Calculated properties

nitrided SiO2 on 4H-SiC(11-20), O atom (bonded to 2 Si at 1.62 to 1.63 Å with an angle of 125°; 6.1 Å into the amorphous SiO2 from the interface) in a stack | r2SCAN ΔSCF on HSE06 geometries (remark: atoms' shifts narrowly missed their lab check; one small model of the interface) | O 1s chemical shift from the average binding energy in the bulk-like region of the amorphous SiO₂: -0.13 eV
amorphous HfO2 with 6.7 OH per nm², reaction O-H* + Ru(EtCp)2 → O-Ru(EtCp)* + EtCpH (Ru(EtCp)2 = bis(ethylcyclopentadienyl)ruthenium) at a full inhibitor layer of acetylacetone (enol) (bound by Hacac + OH* → C5H7O2* + H2O; 3.3 per nm²), 1.19 nm² cell | optB88-vdW//r2SCAN+rVV10 (remark: not checked against measurements; a higher saddle may lie on the way; a surface atom is drawn up, over an unknown barrier; an unconfirmed saddle; crowded by its periodic images; one patch of a glass that a learned potential made) | ETS − EIS, with the adsorbed state as initial state (IS): 4.03 eV
SiMe3(NMe2) adsorbed on bare monoclinic ZrO2(-111), not dissociated, surface concentration 0.75E14 cm-2 | rev-vdW-DF2//r2SCAN+rVV10 (remark: not checked against measurements) | adsorption energy (negative if bound): -1.12 eV
amorphous phase of In-Ga-Zn-O with 2:2:1 cation stoichiometry, Ga atom (neighbours O at 1.87, 1.88, 1.88 and 1.88 Å; H at 1.92 Å; nearest metal Zn at 3.02 Å; 1.92 Å from the defect) at interstitial H (charge 0; as H on metal; nearest metals Zn at 1.7 Å, Ga at 1.9 Å, In at 2.9 Å, Ga at 3.1 Å and In at 3.1 Å) | HSE06 on r2SCAN geometries (remark: a learned potential made the glass; the structure isn't a minimum in HSE06; this form is never the stable one in HSE06) | Ns↑ − Ns↓ in the atom's PAW sphere: -0.007 electrons | np↑ − np↓ within the atomic PAW sphere: -0.003 electrons | d spin density integrated over the atom's PAW sphere: 0.013 electrons
Ti2Pd3 in Cmcm, r2SCAN structure, axes c < b < a | LAK | Fermi velocity averaged over the Fermi surface: 3.17 ×10⁵ m/s
AlNi in Pm-3m, surface step running in the [011] direction on the (100) facet with aluminum termination, unreconstructed, one layer high, from the vicinal (3 -1 1) surface with terraces 6.1 Å wide, third lowest-energy edge termination in PBEsol at midway chemical potentials, whose least coordinated atom is Al with 4 neighbours, with 1 more Al atom per period than the crystal and its terraces would have, for the Al atom with 11 neighbours within 2.98 Å | PBEsol | z − z_bulk (z along the outward normal of the vicinal surface): 0.01 Å | mean bond-length relaxation (d − d_bulk)/d_bulk: -0.5 %
amorphous silicon oxycarbide with 9% C and no H (modelled as Si42C10O64), one NH3 molecule, at one cell's bottleneck, in a ring of 14 Si, 2 C and 12 O atoms, centred 2.97 Å from the nearest atom of the undisturbed glass, closest contact H to O 2.45 Å | transition-state theory on r2SCAN+rVV10 (remark: not checked against measurements; the glass is a bond-switching model; may hold only below about 10^-3 Pa; for the intact gas, which may also react with the glass; a lower path may be missing; uncertain by an order of magnitude or more; a real film may be far more permeable) | log₁₀ gas permeability in mol·m/(m²·s·Pa), that cell, dilute limit, 25 °C: -10.8
wurtzite AlN with Mg on 8.33% of the cation sites and Hf on 8.33% of the cation sites, (0001) film at +2% biaxial strain, one quasi-random Al40Mg4Hf4N48 cell | r2SCAN+rVV10 (remark: not checked against measurements) | basal-plane static dielectric constant at fixed strain: 8.65 | static dielectric constant along c at fixed strain: 11.53